[PBEsol ΔSCF on r2SCAN+rVV10 geometries] clean (100) surface of silicon with p(2×2) ordering of buckled dimers, C atom (bonded to H, 2 C and Co; one of 4 alike) of intact adsorbed CoCp(CO)2, surface concentration Γ = 0.85 nm⁻² (remark: not checked against measurements; partly dissociated, with a bond stretched by over 18%; less sure, as electrons probably drifted into a level that the hole pulls down): core-level C 1s binding-energy shift (relative to C bonded to H, 2 C and Co in gaseous CoCp(CO)2) = -1.25 eV
[r2SCAN on HSE06 geometries] alpha-Al2O3 [R-3c], defect pair of N replacing O and the Al vacancy, charge -3, spin 1/2, about C1 symmetry, nucleus: O with 3 Al at 1.76 to 1.85 Å, 2.7 Å from the atom with the most spin (remark: in a test radical the isotropic part was over 25% off the all-electron value): isotropic ¹⁷O hyperfine coupling a = -9.23 MHz, axial ¹⁷O hyperfine coupling b (A∥ = a + 2b) = -3.16 MHz
[HSE06 on r2SCAN geometries] a-InGaO (In:Ga = 1:1), O atom (bonded to 3 In and 1 Ga; 2.64 Å from the defect) at interstitial H (charge -1; as a hydroxyl; nearest metals Ga at 2.3 Å, In at 2.5 Å, In at 2.7 Å, In at 2.7 Å and In at 2.9 Å) (remark: such values missed their lab check; a learned potential made the glass; metals trap two of the electrons, and in HSE06 such forms are almost never as stable as charge +1): quadrupole coupling C_Q of ¹⁷O = -2.77 MHz
[r2SCAN molecular dynamics] amorphous SiO2 with 4.1 Si-CH3 per nm², one impact of a neutral 25 eV Ar atom, incident along the normal, aimed at a point 0.1 Å from the highest Si atom, on a line that passes 1.28 Å from H 1.7 Å above the top and 1.40 Å from C 0.8 Å above the top, slab at 0 K, depths below the host's highest atom, negative above it (remark: one trajectory, not a mean; a learned potential made the glass): distance from the projectile to its nearest atom (at 37.2 fs) = 1.62 Å, distance from the projectile to its nearest atom (at 54.2 fs) = 2.23 Å, distance from the projectile to its nearest atom (at 70.6 fs) = 2.96 Å, distance from the projectile to its nearest atom (at 85.6 fs) = 3.05 Å, distance from the projectile to its nearest atom (at 116 fs) = 2.84 Å, distance from the projectile to its nearest atom (at 130.8 fs) = 3.24 Å
[ωB97M-V//ωB97X-D3(BJ)] the gas-phase dissociative ionization e⁻ + ZrCl4(PH3) → ZrCl3(PH3)⁺ + Cl + 2 e⁻ (remark: not checked against measurements): thermochemical threshold energy at 0 K = 11.17 eV
[r²SCAN] wurtzite AlN co-doped with Ca on 4.17% of cation sites and O on 4.17% of anion sites, fully relaxed Al46Ca2N46O2 supercell, one special quasi-random structure: longitudinal sound speed along c at open circuit = 10.75 km/s
[HSE06//r2SCAN+rVV10] rearranged form of bare β-Si3N4(0001), after replacing 2 N by 3 O at 2.7 places per nm², reaction 2 N(surface) + 3/2 O2(g) → 3 O(surface) + N2(g), in-plane supercell area: 1.50 nm2 (remark: not checked against measurements; a rebuilt layer, which a real surface needn't reach; its edge-sharing tetrahedra may be unusually reactive): mean reaction energy (from zero up to this coverage) = -10.92 eV
[r2SCAN+rVV10] bare Mo(110) slab, inhibitor layer of acetylacetone (enol) (bound by Hacac → C5H7O2* + ½ H2), A = 1.54 nm², θ = 0.7 molecules nm⁻² (remark: this form may be reached only by further steps): mean length of the C-Mo bonds to the surface = 2.43 Å, mean length of the O-Mo bonds to the surface = 2.12 Å, mean Bader charge of a molecule's largest adsorbed fragment = -1.95 e, change in the cell's dipole moment from the uninhibited surface (positive if its positive end points outward) = 0.39 e Å
[HSE06 on r2SCAN geometries] a-InGaZnO4 (low density, 5.53 g/cc), Zn atom (bonded to 4 O; to 5 O without the defect; 2.62 Å from the defect) at interstitial H (charge +1; as a hydroxyl; nearest metals Zn at 2.5 Å, In at 2.6 Å, Zn at 2.6 Å, Ga at 2.7 Å and Zn at 2.9 Å) (remark: such values missed their lab check; a learned potential made the glass; the structure isn't a minimum in HSE06; includes a lasting rearrangement of the glass): quadrupole coupling C_Q of ⁶⁷Zn = 19.0 MHz
[GGA-PBEsol] Ruddlesden-Popper Sr2TiO4, (001) film at +0.5% biaxial strain, space group I4/mmm (remark: not checked against measurements): lowest zone-center optical phonon (28-atom cell, no LO-TO splitting) = 65 cm-1, highest zone-center optical phonon (28-atom cell, no LO-TO splitting) = 799 cm-1
[HSE] monoclinic HfO2 [P2_1/c], defect pair of Sn replacing Hf and the O vacancy, energetically preferred configuration in each charge state (remark: not checked against measurements): change in formation energy at a hydrostatic volume change of -1.5% (charge +2, Fermi level at the valence band top) = -11 meV, change in formation energy at a hydrostatic volume change of +1.5% (charge +2, Fermi level at the valence band top) = -19 meV, change in formation energy at -2% biaxial strain in the (001) plane (charge +2, Fermi level at the valence band top) = -193 meV, change in formation energy at +2% biaxial strain in the (001) plane (charge +2, Fermi level at the valence band top) = 1 meV, change in formation energy at -1% strain under uniaxial stress along [100] (charge +2, Fermi level at the valence band top) = -44 meV, change in formation energy at +1% strain under uniaxial stress along [100] (charge +2, Fermi level at the valence band top) = 37 meV
[RPBE//rev-vdW-DF2] the reaction PO* → O* + P* on Ru(10-15): activation barrier from the adsorbed reactant = 0.61 eV